Calculated properties

r2SCAN ΔSCF on r2SCAN+rVV10 geometries predicts that a B atom (bonded to 3 Cl, and to 3 Co of the surface) of intact adsorbed BCl3 on adsorbate-free Co (0001) facet (1.19 nm⁻² coverage) (remark: not checked against measurements; at best metastable, as a reacted form is lower) has an EB(B 1s) + Φ(adsorbate-free surface) − EB(B 1s of B bonded to 3 Cl in gas-phase BCl3) of -3.46 eV, a B 1s binding-energy shift excluding final-state relaxation, with the pre-adsorption surface work function added (reference: B bonded to 3 Cl in gas-phase BCl3) of -0.18 eV and a final-state (FS) term of the B 1s CLS (ref. B bound to 3 Cl in BCl3 gas, adsorbate-free surface WF added) of -3.28 eV.
r2SCAN ΔSCF predicts that B(Ga)-Li(i) in gallium nitride (GaN) (charge +1, atom: B with 4 N at 1.58 to 1.78 Å and 1 Li at 2.11 Å, part of the defect) (remark: such values missed their lab check, which had only other elements) has a B 1s binding energy minus that of boron substituting for gallium in charge state 0 of 0.58 eV, a B 1s BE shift due to initial-state effects, relative to the B-on-Ga defect at q = 0 of 0.63 eV and a final-state contribution to the B 1s core-level shift relative to B on the Ga site in charge state 0 of -0.05 eV.
PBEsol ΔSCF on r2SCAN geometries predicts that B on Mg's site next to Sc on Mg's site in MgO (Fm-3m) (charge 0, atom: B with 2 O at 1.47 to 1.50 Å and 2 Mg at 2.51 to 2.53 Å, part of the defect) (remark: such values missed their lab check, which had only other elements) has a B 1s binding energy minus that of boron substituting for magnesium in charge state +1 of -3.26 eV.
r2SCAN ΔSCF gives B(Be)-V(Be) in wurtzite beryllium oxide (P63mc) (charge -1, atom: B with 4 O at 1.42 to 1.55 Å, part of the defect) (remark: such values missed their lab check, which had only other elements) a B 1s binding energy minus that of boron substituting for beryllium in charge state +1 of -1.50 eV, a B 1s BE shift due to initial-state effects, relative to the B-on-Be defect at q = +1 of -1.53 eV and a final-state contribution to the B 1s core-level shift relative to B on the Be site in charge state +1 of 0.03 eV.
r2SCAN ΔSCF on r2SCAN+rVV10 geometries gives a B atom (bonded to 3 Cl, and to O of the surface) of intact adsorbed BCl3 on fluorinated monoclinic HfO2(001), with 7.6 bridging F per nm² (coverage 0.95 per nm²) (remark: not checked against measurements; one of several forms of this termination; the surface is metastable, as it has a lower form; partly dissociated, with a bond stretched by over 18%) a B 1s core-level shift with respect to B bound to 3 Cl atoms in gaseous BCl3 of -1.78 eV, an initial-state component of the B 1s binding energy shift with respect to B coordinated by 3 Cl atoms in gaseous BCl3 of -0.46 eV and a B 1s BE shift due to final-state effects, referenced to B with 3 bonded Cl neighbors in BCl3 vapor of -1.32 eV.
HSE06 ΔSCF on r2SCAN geometries predicts that Cu on B's site in cubic BAs (charge -2, atom: B with 4 As at 2.05 to 2.08 Å, 3.4 Å from the defect) (remark: such values missed their lab check, which had only other elements; one k-point can split like atoms by about 0.3 eV) has a binding-energy shift of the B 1s photoemission peak from its position in the defect-free material of -0.90 eV.
r2SCAN ΔSCF on r2SCAN+rVV10 geometries gives a B atom (bonded to 3 Cl, and to N of the surface) of intact adsorbed BCl3 on bare β-Si3N4 (10-10) surface (0.76 nm⁻² coverage) (remark: not checked against measurements; at best metastable, as a reacted form is lower; a bond of the surface opens; less sure, as electrons probably drifted into a level that the hole pulls down) a B 1s core-level shift with respect to B bound to 3 Cl atoms in gaseous BCl3 of 0.22 eV and a B 1s BE shift due to final-state effects, referenced to B with 3 bonded Cl neighbors in BCl3 vapor of -1.51 eV.
HSE06 ΔSCF on r2SCAN geometries gives V(N)-H(i) in boron nitride (BN) (F-43m) (charge +2, atom: B with 3 N at 1.48 Å, 1.8 Å from the defect) (remark: such values missed their lab check, which had only other elements; the H fills the vacancy) a binding-energy shift of the B 1s photoemission peak from its position in the defect-free material of 2.01 eV.
HSE06 ΔSCF on r2SCAN geometries predicts that B on Si's site next to interstitial K in alpha-quartz SiO2 (P3221) (charge 0, atom: B with 4 O at 1.43 to 1.53 Å, part of the defect) (remark: such values missed their lab check, which had only other elements) has a B 1s binding energy minus that of boron substituting for silicon in charge state -1 of 1.14 eV.
r2SCAN ΔSCF on r2SCAN+rVV10 geometries gives a B atom (in B2H5; bonded to 4 H and B) of the adsorbed product of the step B2H6 → H* + B2H5* (B2H6 dissociates at its B-H bond) on adsorbate-free W (110) facet (0.88 nm⁻² coverage) (remark: not checked against measurements; the product may have lower forms) a B 1s binding energy shift with respect to B bound to 4 H and another B in gaseous B2H6 (adsorbate-free surface's work function added) of -3.49 eV, an initial-state term of ΔEB(B 1s) relative to B bonded to 4 H and B in gaseous B2H6 (adsorbate-free work function φ added to the surface EB) of 0.07 eV and a final-state contribution ΔE_final to the B 1s BE shift from B bonded to 4 H and B in gaseous B2H6 (vacuum-referenced by adding the adsorbate-free surface's work function) of -3.56 eV.